DFT results

According to hybrid DFT (HSE06), Pt at the Ni position in CaNi4Sn2 (space group I4/mcm) (1 out of 16) has a substitution energy E_sub of -0.80 eV.